Calculations on S at the Σ5 (310)[001] symmetric tilt grain boundary in bcc W (interstitial, 1.26 solute atoms per nm²) with PBEsol + SOC + Landauer transport (remark: the same calculation in r2SCAN missed its lab check on pure metals' clean boundaries; may not be converged) yield a solute contribution to the specific grain boundary resistance of 0.070 fΩ m², a resistance-area product of 1.31 fΩ m², a R̄ of 51.5 % and a conductance per area from the Landauer formula of 0.3915 ×10¹⁵ S/m².